DFT results

r2SCAN predicts that the double perovskite strontium copper tellurate(100) surface has a surface formation energy of 1.22 J/m^2.

r2SCAN gives NbFeTe3 (P21/m) a crystal density of 6.23 g/cm³, a signed distance to the hull of all other phases (positive above) of 4 meV/atom and an atomisation energy per atom of 3.96 eV/atom.

Boltzmann equation in r2SCAN gives Ta4SrO11 (P6322) an off-diagonal share of the lattice thermal conductivity at 300 K from r2SCAN Boltzmann transport of 27.94 %, a highest-to-lowest directional ratio of lattice thermal conductivity κl at 300 K obtained by solving the BTE with r2SCAN force constants of 1.87, a lattice contribution to the thermal conductivity along the least conducting axis at 300 K, calculated by solving the BTE with the r²SCAN functional of 1.83 W/(m·K), a mean relative phonon linewidth at 300 K (BTE, r2SCAN) of 4.48 % and an average κL (r2SCAN, 300 K) of 2.36 W/(m·K).

r2SCAN gives dolomite-type CaSnB2O6 a phononic thermal conductivity κph parallel to the crystallographic a axis at 300 K from the BTE at the r2SCAN level of 12.91 W/(m·K), a b-axis κl at T = 300 K obtained by solving the BTE with the r²SCAN functional of 12.91 W/(m·K), a κL,c(300 K) from DFT (r2SCAN) + phonon BTE of 7.66 W/(m·K), a phonon MFP at 50% of cumulative κL at 300 K from the Boltzmann transport equation with r2SCAN of 53.9 nm, an average lattice thermal conductivity κL at 300 K without isotope scattering (Boltzmann transport equation, r2SCAN) of 11.47 W/(m·K) and a proportion of heat-carrying phonon scattering due to four-phonon interactions in an r2SCAN BTE calculation at 300 K of 4.1 %.